First-principles data

Crystal  Symmetry  Method  Isotropic aggregate V$_{S}$ [km s⁻¹]  Debye temperature from elastic wave velocities [K]
monoclinic Mg$_{2}$Ge$_{2}$AsP$_{3}$  C2, monoclinic  MACE-MPA-0 (machine-learned potential)  2.652  312.0